Computed values

Ti4Ni3 (No. 148), W on the Ti site (W_Ti) (site 1 of 3), 1 in 16 by MGGAC → electronic DOS in a window of about ±0.4 eV centered on the Fermi energy 1.163 states/eV per atom
LaCoNiGa5 (Imm2) by r2SCAN meta-GGA → electronic DOS in a window of about ±0.4 eV centered on the Fermi energy 0.397 states/eV per atom, G_VRH 54.39 GPa, Young's modulus (Voigt–Reuss–Hill average) 137.7 GPa, formation energy referenced to the Immm phases of LaCo2Ga5 and LaNi2Ga5 -4.709 meV atom⁻¹, Poisson's ratio from the Hill-averaged bulk and shear moduli 0.266, longitudinal sound velocity vl (polycrystalline) 4.777 km/s
WRu3SiGe (No. 139) by r2SCAN meta-GGA → electronic DOS in a window of about ±0.4 eV centered on the Fermi energy 0.417 states/eV per atom, formation energy referenced to the P4/mmm phases of WRu3Si2 and WRu3Ge2 16.92 meV atom⁻¹
Hf3ScGe4Sb4 (I4mm) by DFT (PBEsol) (remark: doubtful) → electronic DOS in a window of about ±0.4 eV centered on the Fermi energy 0.390 states/eV per atom